crystal  symmetry  method  remark  formation energy referenced to the P4/mmm phases of LaOs2Ga2C and LaOs2Cu2C [meV atom⁻¹]
La2Os4GaCu3C2  I4mm  PET-MAD-S 1.6 (machine-learned potential)  doubtful: the cell and its end members may not have kept one structure  -23.31